DFT results

Q: What does HSE06 give for orthorhombic Pb3YTe4 (Cmmm)?
A: The calculated Eg is 0.00 eV.

Task: estimate the WC result for trigonal Co2Mg3 (P-3m1).
Answer: magnetic moment 0.38 μB/atom

Q: What does PBEsol give for hexagonal titanium diboride (+3.38% shear strain between [1-100] and [11-20])?
A: The D(E) averaged from about 0.2 eV below to about 0.2 eV above EF is 0.127 states/eV per atom, the strain energy Es is 9.046 meV atom⁻¹ and the stress in shear is 10.23 GPa.

Task: estimate the GW (G0W0@r2SCAN) result for AuCl3 (P21/c) (+1.5% biaxial strain in the (001) plane).
Answer: calculated smallest direct gap 3.316 eV and median energy of optical transitions 7.975 eV

Task: estimate the PBEsol result for hexagonal HfGe (P63/mmc).
Answer: D(E) averaged from about 0.2 eV below to about 0.2 eV above EF 0.362 states/eV per atom and mean Fermi velocity ⟨vF⟩ 4.988 10⁵ m/s

Q: What does AM05 give for rhombohedral Co3Ge2S2 (R-3m) (+6.75% shear strain between [0001] and [1-100])?
A: The D(E) averaged from about 0.2 eV below to about 0.2 eV above EF is 0.693 states/eV per atom and the largest atomic spin magnetic moment is 0.001 Bohr magnetons.

Q: What does PBEsol+D3(BJ) give for monoclinic C4H4N8 (P21/c) (at 4 GPa)?
A: The calculated smallest direct gap is 2.061 eV.

Task: estimate the PBEsol result for CoNiSi2 (Pmc21) (+0.5% biaxial strain in the (001) plane).
Answer: calculated Eg 0.00 eV